Calculated properties

[HSE12s] Hf2TaC2N [P3m1], (11-20) surface, 8.0 Å film: computed band gap Eg = 0.00 eV
[GAM] Zn2Ni3Ti(110) surface [P4/mmm], thickness t = 3.8 Å: electron work function = 3.94 eV
[r²SCAN] CuScY [P4/nmm]: volume = 22.7 Å³/atom
[DFT-LDA] BiCaO2I(110) surface [Cmcm], thickness t = 15.7 Å: EA = 2.73 eV
[HSE] CaCuAl, (100) film, about 14 Å thick (on the ordered crystal's own axes), with Ag for the outermost Cu: electron work function = 3.88 eV
[r²SCAN] AlCr3Nb2 [R-3m], neutral Nb-on-Al antisite defect, simulation box of 24 atoms: density of electronic states g(E) within roughly 0.4 eV on either side of the Fermi level = 0.644 states/eV per atom
[GGA-PBEsol] Ni2PdGe4 [R-3m], Pt atom occupying a Ni lattice site, 1-in-8 replacement: density of electronic states g(E) within roughly 0.4 eV on either side of the Fermi level = 0.357 states/eV per atom
[r²SCAN] Ti3HfC2N2(11-20) surface [R3m], thickness t = 6.1 Å: average nearest-neighbor distance = 2.018 Å, slab thickness between the outermost nuclei = 4.738 Å, shortest interatomic distance = 1.949 Å